Simulation summary

r2SCAN+U predicts that BiFeO₄ [I4₁md] has an O 2p electron count per atom (filled states) of 5.0 and a mean energy of the filled oxygen 2p states measured from the valence band edge of -2.48 eV.
r2SCAN predicts that B₄Ba₂Ir₅ [Fmmm] has a D(EF) of 0.36 per eV per atom.
r2SCAN predicts that Ac₂MnS₆Sc [P2₁/c] has a magnetic moment per atom of 0.0 μB per atom.
r2SCAN+U gives H₂Mn₃O₆ [C2/m] a mean Bader effective charge QB of Mn of 1.92 e, a mean Bader effective charge QB of O of -1.17 e and a mean Bader effective charge QB of H of 0.63 e.
r2SCAN predicts that CrSi₄W [P4/mmm] has a mean atomic volume of 13 A^3/atom.
r2SCAN+rVV10 gives Bi(AsF6)F2 [P21/m] a calculated minimum direct band gap with spin-orbit coupling of 4.84 eV.
HSE06 predicts that K2Eu(CO3)2 [R-3m] has a calculated Eg^dir of 2.47 eV.
r2SCAN predicts that CaBe2Ge2-type Pd₂Sb₂Sr has a bare intraband plasma frequency ħω_p of 4.07 eV, a minimum principal-axis bare plasma energy ħω_p,min of 2.57 eV, a first (lowest) plasmon energy of 13.43 eV, a Q_LSP (−ε′/ε″) at 633 nm of 0.87, an αs (opaque sample) of 39 % and a luminous transmittance T_lum for a 10 nm thin film of 57 %.
r2SCAN gives B₄CrW₃ [Amm2] a Cr-site μ_spin magnitude (incl. SOC) of 1.83 μ_B and a total spin magnetic moment with spin-orbit coupling of 1.86 μB per formula unit.
r2SCAN gives Bi₂O₇Y₂ [P2₁] an elastic constant C46 of 2.0 GPa.
r2SCAN predicts that CaGa₂Sc [P4/mmm] has a Sc 3d electron count per atom (filled states) of 1.9, an occupied Sc 3d band center relative to the Fermi level of -1.96 eV, a Ga 4s electron count per atom (filled states) of 1.4, an occupied Ga 4s band center relative to the Fermi level of -6.28 eV, a Ga 4p electron count per atom (filled states) of 2.6 and an occupied Ga 4p band center relative to the Fermi level of -2.16 eV.
r2SCAN gives Y2Pd6B [R-3m] a formation enthalpy of -0.8 eV atom⁻¹.
r2SCAN predicts that As₂La₂OSc₂ [I4/mmm] has a spectral extent of optical hyperbolicity of 0.00 eV and a mean imaginary dielectric constant ε₂ due to interband transitions at wavelengths of 800 to 2500 nm of 22.
r2SCAN predicts that Ni₅Pt₆Ti [C2/m] has a Ti local moment of -0.17 μ_B.
r2SCAN predicts that AlCuSe₄Si [I4̄] has a Bader volume averaged over Cu sites of 15.3 Å3, a Bader volume averaged over Al sites of 6.5 Å3, a Bader volume averaged over Si sites of 8.8 Å3 and a Bader volume averaged over Se sites of 33.0 Å3.
r2SCAN gives Al₂B₂₈Ca [P1] a nearest-neighbour B–B distance of 1.72 Å, a nearest-neighbour Al–B distance of 2.02 Å and a nearest-neighbour Ca–B distance of 2.46 Å.